Within HSE06 with spin–orbit coupling, electrons in C9H9Br2CuN2 in C2/m (remark: The electrons are so heavy that they may hop rather than move in bands, which the calculation assumes) is found to have a Seebeck coefficient at 300 K and a carrier concentration of 1e+18 cm⁻³ of -714 μV/K, a Seebeck coefficient at 300 K and a carrier concentration of 1e+19 cm⁻³ of -516 μV/K, a Seebeck coefficient at 300 K and a carrier concentration of 1e+20 cm⁻³ of -317 μV/K and a Seebeck coefficient at 300 K and a carrier concentration of 1e+21 cm⁻³ of -121 μV/K.

Within r2SCAN with spin–orbit coupling, holes in MgHgTe2 in P-4m2 (remark: The undoped crystal's own electrons and holes change the coefficient by 10 μV/K or more up to 10¹⁸ per cm³ at 900 K, and the second set's often at heavier doping and lower temperature too. Those values hang on the gap, and on giving electrons and holes the same relaxation time. r2SCAN usually makes a gap too narrow. HSE06 gives these bands a gap of 1.13 eV) is found to have a Seebeck coefficient at 300 K and a carrier concentration of 1e+18 cm⁻³ of 470 μV/K, a Seebeck coefficient at 300 K and a carrier concentration of 1e+19 cm⁻³ of 283 μV/K, a Seebeck coefficient at 300 K and a carrier concentration of 1e+20 cm⁻³ of 126 μV/K and a Seebeck coefficient at 300 K and a carrier concentration of 1e+21 cm⁻³ of 37 μV/K.